Formula  System  Functional  Remark  Transition level above valence band of GaN (+4/0) [eV]
H-decorated V_Ga near the SiO<sub>2</sub>/polar-face GaN interface  interface 1 (SiO<sub>2</sub> on Ga-polar GaN(0001)), 3.3 Å into the GaN  HISS  one site in one model; the defect moves or rebonds away from this site; an unsure charge correction; the same calculation in HSE06 missed its lab check  0.64